Simulation summary

Calculations on GaVO$_4$ (space group P2/c) (using the InVO$_4$ cell parameters) with hybrid DFT (HSE06) yield a calculated smallest valence-to-conduction band gap at the same k-point of 2.909 eV.
Calculations on Ag$_2$CuAl (space group P2/m) with DFT (r2SCAN) yield an average volume per atom of 15 Å³ per atom.
Calculations on AlB2-type HfB$_2$ (space group P6/mmm) ((10$\bar{1}$0)-plane biaxial strain: +1.5%) with DFT-PBEsol yield a mean density of states in a window of roughly ±0.2 eV centred on E$_F$ of 0.095 states/eV per atom, a strain energy E$_s$ of 8.472 meV/atom and a mean in-plane normal stress in the tension-positive convention of 9.192 GPa.
With AM05, we obtain for Pt$_2$AuZn$_3$ (space group P4/mmm) an average volume per atom of 14 Å³ per atom.
Calculations on HfZrCuIn (space group I4/mmm) (under an applied pressure of 15 GPa) with DFT-PBEsol yield an average volume per atom of 17 Å³ per atom.
Calculations on Ti$_2$NP (space group R3m) (using the Ti$_2$NAs cell parameters) with DFT (r2SCAN) yield a mean distance to the closest neighbouring atom of 2.256 Å and an average of the 6 shortest interatomic distances from the P site of 2.550 Å.
Calculations on GaAsTe2 (space group R-3m) with PET-OMat-S (machine-learned potential) yield a heat of formation of -0.1 eV per atom.
Calculations on B2 RhAl with DFT-PBEsol yield a mean density of states in a window of roughly ±0.2 eV centred on E$_F$ of 0.274 states/eV per atom, a mean Fermi velocity ⟨v$_F$⟩ of 4.911 10⁵ m/s, a G$_H$ of 100.2 GPa, an E$_{VRH}$ of 259.8 GPa, a single-crystal elastic constant C11 of 314.9 GPa and a single-crystal elastic constant C12 of 162.0 GPa.
Calculations on TaInO$_2$ (space group R$\bar{3}$m) with RPA@r2SCAN yield a heat of formation of -1.7 eV per atom.
With PET-OMAD-S (machine-learned potential), we obtain for Ru$_3$Cu (space group Pmmm) (remark: without LO-TO splitting) a maximum zone-center phonon frequency (no LO-TO splitting) of 242 cm^-1.
With DFT (r2SCAN), we obtain for MgGa2SeS2Te (space group P1) a calculated band gap E$_g$ of 2.5 eV.
With TM, we obtain for Mn3Mo (space group Immm) (-0.8% biaxial strain in the (001) plane) a magnetization M of 0.9 μB per atom.
Calculations on Ti2Cu3Ga (space group R-3m) (on the lattice of Sc2Cu3Ga) with DFT-PBEsol yield a magnetization M of 0.5 μB per atom.
Calculations on YIrPO (space group P4/nmm) with DFT (r2SCAN) yield an average volume per atom of 16 Å³ per atom.
Calculations on Ca$_3$La$_2$ (space group R$\bar{3}$m) (under an applied pressure of 6 GPa) with PET-OMat-S (machine-learned potential) (remark: without LO-TO splitting) yield a maximum zone-center phonon frequency (no LO-TO splitting) of 201 cm^-1.
With SOGGA, we obtain for δ-AuSn (space group P6$_3$/mmc) (+1% strain applied along the [11$\bar{2}$0] axis) (remark: doubtful: the k-mesh, or the interpolation on it, may be too coarse; without LO-TO splitting) a maximum zone-center phonon frequency (no LO-TO splitting) of 169 cm^-1.